DFT results

With RPBE on rescaled r2SCAN geometries, we obtain for a free-standing (110) slab, 2.97 nm thick, of purple gold (AuAl2) (No. 225) (number of atomic layers: 14, T: 300 K, transport axis: [001]) (remark: not checked against measurements) a conductance per unit width in the ballistic limit (Fermi energy shifted by -0.2 eV) of 24.4 G₀/nm, a conductance per unit width in the ballistic limit (Fermi energy shifted by -0.1 eV) of 24.6 G₀/nm, a conductance per unit width in the ballistic limit (Fermi energy shifted by +0.1 eV) of 22.8 G₀/nm and a conductance per unit width in the ballistic limit (Fermi energy shifted by +0.2 eV) of 21.7 G₀/nm.

Calculations on a free-standing (101) slab, 1.27 nm thick, of Os2Al3 (No. 139) (21-layer slab, Al-terminated on both sides, outermost Al–Al interlayer spacing 0.59 Å before relaxation, transport along [1-1-1] at 300 K) with r²SCAN (remark: not checked against measurements; magnetic here, unlike the bulk, perhaps spuriously; functionals differ widely on its moments) yield a conductance per unit width in the ballistic limit (Fermi energy shifted by -0.2 eV) of 4.27 G₀/nm, a conductance per unit width in the ballistic limit (Fermi energy shifted by -0.1 eV) of 4.10 G₀/nm, a conductance per unit width in the ballistic limit (Fermi energy shifted by +0.1 eV) of 3.62 G₀/nm and a conductance per unit width in the ballistic limit (Fermi energy shifted by +0.2 eV) of 3.49 G₀/nm.

Calculations on a free-standing (110) slab, 4.8 nm thick, of copper dialuminide (CuAl2) (No. 140) (45-layer slab, Al-terminated on both sides, outermost Al–Al interlayer spacing 1.35 Å before relaxation, transport along [001] at 300 K) with RPBE on rescaled r2SCAN geometries (remark: not checked against measurements) yield a conductance per unit width in the ballistic limit (Fermi energy shifted by -0.2 eV) of 54.3 G₀/nm, a conductance per unit width in the ballistic limit (Fermi energy shifted by -0.1 eV) of 54.8 G₀/nm, a conductance per unit width in the ballistic limit (Fermi energy shifted by +0.1 eV) of 54.8 G₀/nm and a conductance per unit width in the ballistic limit (Fermi energy shifted by +0.2 eV) of 53.2 G₀/nm.

With RPBE on rescaled r2SCAN geometries, we obtain for a free-standing 1.08 nm thick (001) film of Al3Zr (I4/mmm) (D023 structure, 7 atomic layers, both faces Al-terminated and cut 2.14 Å above the next Al/Zr layer, 300 K, current along [010]) (remark: not checked against measurements) a ballistic conductance per unit width G/W of 7.88 G₀/nm, a Sharvin conductance per unit area of 0.561 ×10¹⁵ S/m², a ballistic conductance per area normalized to the bulk value of 1.31 and a ratio of electrical conductivity to that of the bulk for a common constant relaxation time of 1.19.

With PBEsol on rescaled r2SCAN geometries, we obtain for a free-standing (10-10) slab, 0.44 nm thick, of Pd2Al3 (No. 164) (4 atomic layers thick, Al-terminated top and bottom, current in the [1-210] direction at 300 K) (remark: not checked against measurements; very sensitive to the Fermi level) a conductance per unit width in the ballistic limit (Fermi energy shifted by -0.2 eV) of 2.27 G₀/nm, a conductance per unit width in the ballistic limit (Fermi energy shifted by -0.1 eV) of 1.35 G₀/nm, a conductance per unit width in the ballistic limit (Fermi energy shifted by +0.1 eV) of 4.59 G₀/nm and a conductance per unit width in the ballistic limit (Fermi energy shifted by +0.2 eV) of 4.73 G₀/nm.

Calculations on a free-standing 0.68 nm thick (11-20) film of Ru (P63/mmc) (5 atomic layers, with 5 Cl atoms/nm² adsorbed in an ordered layer on the top face, 300 K, current along [1-100]) with r²SCAN (remark: not checked against measurements; magnetic here, unlike the bulk, perhaps spuriously; functionals differ widely on its moments) yield a ballistic conductance per unit width G/W of 5.38 G₀/nm, a Sharvin conductance per unit area of 0.616 ×10¹⁵ S/m², a ballistic conductance per area normalized to the bulk value of 0.438, a ratio of electrical conductivity to that of the bulk for a common constant relaxation time of 0.134, a majority-spin fraction of the ballistic conductance of 53 % and a ballistic conductance relative to the clean film along the same crystal direction of 0.887.

Calculations on a free-standing (112) slab, 0.66 nm thick, of niobium phosphide (NbP) (No. 109) (6 atomic planes, asymmetric terminations, Nb-terminated upper surface with an ordered array of 3.4 N adatoms per nm², 300 K, current parallel to [11-1]) with RPBE on rescaled r2SCAN geometries (remark: not checked against measurements; functionals differ widely on its moments; very sensitive to the Fermi level) yield a conductance per unit width in the ballistic limit (Fermi energy shifted by -0.2 eV) of 1.74 G₀/nm, a conductance per unit width in the ballistic limit (Fermi energy shifted by -0.1 eV) of 1.92 G₀/nm, a conductance per unit width in the ballistic limit (Fermi energy shifted by +0.1 eV) of 2.42 G₀/nm and a conductance per unit width in the ballistic limit (Fermi energy shifted by +0.2 eV) of 3.22 G₀/nm.

Calculations on a free-standing 0.42 nm thick (111) film of OsSi (Pm-3m) (5 atomic layers, both faces Si-terminated, 300 K, current along [10-1]) with PBEsol on rescaled r2SCAN geometries (remark: not checked against measurements) yield a ballistic conductance per unit width G/W of 4.74 G₀/nm, a Sharvin conductance per unit area of 0.865 ×10¹⁵ S/m², a ballistic conductance per area normalized to the bulk value of 1.84 and a ratio of electrical conductivity to that of the bulk for a common constant relaxation time of 1.01.

Calculations on a free-standing (10-10) slab, 0.76 nm thick, of titanium (Ti) (No. 194) (thickness 6 atomic layers, two Ti-terminated surfaces, each cut 0.85 Å above the underlying layer, T = 300 K, I ∥ [0001]) with r²SCAN (remark: not checked against measurements; a lower magnetic state may have been missed; the relaxation wasn't fully converged; magnetic here, unlike the bulk, perhaps spuriously; functionals differ widely on its moments) yield a conductance per unit width in the ballistic limit (Fermi energy shifted by -0.2 eV) of 4.45 G₀/nm, a conductance per unit width in the ballistic limit (Fermi energy shifted by -0.1 eV) of 4.22 G₀/nm, a conductance per unit width in the ballistic limit (Fermi energy shifted by +0.1 eV) of 5.68 G₀/nm and a conductance per unit width in the ballistic limit (Fermi energy shifted by +0.2 eV) of 7.10 G₀/nm.

Calculations on a free-standing (101) slab, 0.81 nm thick, of Al3Hf (No. 139) (D0₂₂ phase, N = 9 layers, Al-terminated both sides, cut at 0.90 Å above the next Al layer, 300 K, j ∥ [010]) with PBEsol + non-self-consistent spin-orbit coupling on rescaled r2SCAN geometries (remark: not checked against measurements; partly reconstructed from the ideal cut) yield a ballistic conductance per unit width G/W of 3.58 G₀/nm, a Sharvin conductance per unit area of 0.344 ×10¹⁵ S/m², a ballistic conductance per area normalized to the bulk value of 0.670 and a ratio of electrical conductivity to that of the bulk for a common constant relaxation time of 0.563.

Calculations on a free-standing (01-12) slab, 1.48 nm thick, of Pt2Al3 (No. 164) (number of atomic layers: 21, T: 300 K, transport axis: [01-1-1]) with r²SCAN (remark: not checked against measurements) yield a conductance per unit width in the ballistic limit (Fermi energy shifted by -0.2 eV) of 6.00 G₀/nm, a conductance per unit width in the ballistic limit (Fermi energy shifted by -0.1 eV) of 5.81 G₀/nm, a conductance per unit width in the ballistic limit (Fermi energy shifted by +0.1 eV) of 4.63 G₀/nm and a conductance per unit width in the ballistic limit (Fermi energy shifted by +0.2 eV) of 4.42 G₀/nm.

With PBEsol + non-self-consistent spin-orbit coupling on rescaled r2SCAN geometries, we obtain for a free-standing 0.65 nm thick (0001) film of Os (P63/mmc) (3 atomic layers, with 7.7 H atoms/nm² adsorbed in an ordered layer on the top face, 300 K, current along [1-100]) (remark: not checked against measurements) a ballistic conductance per unit width G/W of 10.8 G₀/nm, a Sharvin conductance per unit area of 1.30 ×10¹⁵ S/m², a ballistic conductance per area normalized to the bulk value of 1.19, a ratio of electrical conductivity to that of the bulk for a common constant relaxation time of 0.926 and a ballistic conductance relative to the clean film along the same crystal direction of 0.892.

With PBEsol on rescaled r2SCAN geometries, we obtain for a free-standing (100) slab, 0.69 nm thick, of niobium arsenide (NbAs) (No. 109) (thickness: 4 atomic layers, top-side adsorbate: ordered Cl at 2.4 atoms/nm², temperature: 300 K, transport direction: [001]) (remark: not checked against measurements; a slightly lower magnetic state may exist) a conductance per unit width in the ballistic limit (Fermi energy shifted by -0.2 eV) of 0.872 G₀/nm, a conductance per unit width in the ballistic limit (Fermi energy shifted by -0.1 eV) of 1.35 G₀/nm, a conductance per unit width in the ballistic limit (Fermi energy shifted by +0.1 eV) of 1.77 G₀/nm and a conductance per unit width in the ballistic limit (Fermi energy shifted by +0.2 eV) of 1.65 G₀/nm.

With RPBE on rescaled r2SCAN geometries, we obtain for a free-standing (112) slab, 2.97 nm thick, of titanium trialuminide (Al3Ti) (No. 139) (D0₂₂ structure, 13 atomic layers, 300 K, current along [11-1]) (remark: not checked against measurements; functionals differ widely on its moments) a ballistic conductance per unit width G/W of 13.8 G₀/nm, a Sharvin conductance per unit area of 0.355 ×10¹⁵ S/m², a ballistic conductance per area normalized to the bulk value of 0.706 and a ratio of electrical conductivity to that of the bulk for a common constant relaxation time of 0.467.

With PBEsol on rescaled r2SCAN geometries, we obtain for a free-standing (001) slab, 1.82 nm thick, of hafnium disilicide (HfSi2) (No. 63) (number of atomic layers: 10, T: 300 K, transport axis: [100]) (remark: not checked against measurements) a conductance per unit width in the ballistic limit (Fermi energy shifted by -0.2 eV) of 8.02 G₀/nm, a conductance per unit width in the ballistic limit (Fermi energy shifted by -0.1 eV) of 7.49 G₀/nm, a conductance per unit width in the ballistic limit (Fermi energy shifted by +0.1 eV) of 5.14 G₀/nm and a conductance per unit width in the ballistic limit (Fermi energy shifted by +0.2 eV) of 4.03 G₀/nm.

Calculations on a free-standing (111) slab, 1.13 nm thick, of platinum (Pt) (No. 225) (thickness: 5 atomic layers, top-side adsorbate: ordered O at 7.5 atoms/nm², temperature: 300 K, transport direction: [1-21]) with r2SCAN on rescaled PBEsol geometries (remark: not checked against measurements) yield a conductance per unit width in the ballistic limit (Fermi energy shifted by -0.2 eV) of 19.0 G₀/nm, a conductance per unit width in the ballistic limit (Fermi energy shifted by -0.1 eV) of 18.8 G₀/nm, a conductance per unit width in the ballistic limit (Fermi energy shifted by +0.1 eV) of 15.7 G₀/nm and a conductance per unit width in the ballistic limit (Fermi energy shifted by +0.2 eV) of 14.7 G₀/nm.

Calculations on a free-standing (111) slab, 1.24 nm thick, of titanium disilicide (TiSi2) (No. 70) (a the shortest and c the longest lattice parameter, 20-atomic-layer film, Si-terminated top and bottom by a cut 0.28 Å above the next Si layer, Cl coverage of 4.4 atoms/nm² as an ordered layer on the top face, temperature 300 K, transport direction [10-1]) with PBEsol on rescaled r2SCAN geometries (remark: not checked against measurements) yield a ballistic conductance per unit width G/W of 5.81 G₀/nm, a Sharvin conductance per unit area of 0.364 ×10¹⁵ S/m², a ballistic conductance per area normalized to the bulk value of 0.622 and a ratio of electrical conductivity to that of the bulk for a common constant relaxation time of 0.303.

With RPBE on rescaled r2SCAN geometries, we obtain for a free-standing (110) slab, 0.64 nm thick, of triniobium aluminide (Nb3Al) (No. 223) (7-atomic-layer slab, both surfaces Nb-terminated, unrelaxed spacing of 0.92 Å to the subsurface Al layer, T = 300 K, transport along [001]) (remark: not checked against measurements) a ballistic conductance per unit width G/W of 3.98 G₀/nm, a Sharvin conductance per unit area of 0.476 ×10¹⁵ S/m², a ballistic conductance per area normalized to the bulk value of 0.495 and a ratio of electrical conductivity to that of the bulk for a common constant relaxation time of 0.505.

Calculations on a free-standing (100) slab, 0.23 nm thick, of zirconium mononitride (ZrN) (No. 225) (1 atom thick, at 300 K, current in the [001] direction) with RPBE on rescaled r2SCAN geometries (remark: not checked against measurements; functionals differ widely on its moments) yield a conductance per unit width in the ballistic limit (Fermi energy shifted by -0.2 eV) of 2.67 G₀/nm, a conductance per unit width in the ballistic limit (Fermi energy shifted by -0.1 eV) of 3.15 G₀/nm, a conductance per unit width in the ballistic limit (Fermi energy shifted by +0.1 eV) of 3.60 G₀/nm and a conductance per unit width in the ballistic limit (Fermi energy shifted by +0.2 eV) of 4.09 G₀/nm.

With PBEsol + non-self-consistent spin-orbit coupling on rescaled r2SCAN geometries, we obtain for a free-standing 1.24 nm thick (10-10) film of Ta2N (P-3m1) (14 atomic layers, both faces Ta-terminated and cut 0.89 Å above the next Ta layer, 300 K, current along [1-210]) (remark: not checked against measurements; functionals differ widely on its moments) a conductance per unit width in the ballistic limit (Fermi energy shifted by -0.2 eV) of 9.26 G₀/nm, a conductance per unit width in the ballistic limit (Fermi energy shifted by -0.1 eV) of 9.15 G₀/nm, a conductance per unit width in the ballistic limit (Fermi energy shifted by +0.1 eV) of 8.85 G₀/nm and a conductance per unit width in the ballistic limit (Fermi energy shifted by +0.2 eV) of 8.81 G₀/nm.

Calculations on a free-standing (001) slab, 0.73 nm thick, of zirconium disilicide (ZrSi2) (No. 63) (number of atomic layers: 4, T: 300 K, transport axis: [100]) with r²SCAN (remark: not checked against measurements) yield a conductance per unit width in the ballistic limit (Fermi energy shifted by -0.2 eV) of 4.69 G₀/nm, a conductance per unit width in the ballistic limit (Fermi energy shifted by -0.1 eV) of 4.39 G₀/nm, a conductance per unit width in the ballistic limit (Fermi energy shifted by +0.1 eV) of 3.55 G₀/nm and a conductance per unit width in the ballistic limit (Fermi energy shifted by +0.2 eV) of 3.55 G₀/nm.

Calculations on a free-standing (11-20) slab, 0.65 nm thick, of molybdenum phosphide (MoP) (No. 187) (thickness: 4 atomic layers, top-side adsorbate: ordered H at 5.6 atoms/nm², temperature: 300 K, transport direction: [0001]) with r²SCAN (remark: not checked against measurements; magnetic here, unlike the bulk, perhaps spuriously; functionals differ widely on its moments) yield a conductance per unit width in the ballistic limit (Fermi energy shifted by -0.2 eV) of 4.69 G₀/nm, a conductance per unit width in the ballistic limit (Fermi energy shifted by -0.1 eV) of 4.50 G₀/nm, a conductance per unit width in the ballistic limit (Fermi energy shifted by +0.1 eV) of 4.48 G₀/nm and a conductance per unit width in the ballistic limit (Fermi energy shifted by +0.2 eV) of 5.57 G₀/nm.

Calculations on a free-standing 0.7 nm thick (110) film of Nb (Im-3m) (3 atomic layers, with 6.4 O atoms/nm² adsorbed in an ordered layer on the top face, 300 K, current along [1-1-1]) with r²SCAN (remark: not checked against measurements) yield a ballistic conductance per unit width G/W of 8.49 G₀/nm, a Sharvin conductance per unit area of 0.934 ×10¹⁵ S/m², a ballistic conductance per area normalized to the bulk value of 0.505, a ratio of electrical conductivity to that of the bulk for a common constant relaxation time of 0.279 and a ballistic conductance relative to the clean film along the same crystal direction of 0.669.

Calculations on a free-standing (111) slab, 3.1 nm thick, of copper (Cu) (No. 225) (thickness: 15 atomic layers, top-side adsorbate: ordered O at 9 atoms/nm², temperature: 300 K, transport direction: [10-1]) with RPBE on rescaled r2SCAN geometries (remark: not checked against measurements; functionals differ widely on its moments) yield a conductance per unit width in the ballistic limit (Fermi energy shifted by -0.2 eV) of 32.8 G₀/nm, a conductance per unit width in the ballistic limit (Fermi energy shifted by -0.1 eV) of 33.2 G₀/nm, a conductance per unit width in the ballistic limit (Fermi energy shifted by +0.1 eV) of 33.4 G₀/nm and a conductance per unit width in the ballistic limit (Fermi energy shifted by +0.2 eV) of 32.8 G₀/nm.